At the HSE12s level, PtSnMo₆ (Pm-3) (remark: doubtful: it includes the strain energy of another functional's geometry) shows a mixing energy relative to Mo₃Sn and Mo₃Pt in the Pm-3n structure of -14.01 meV per atom.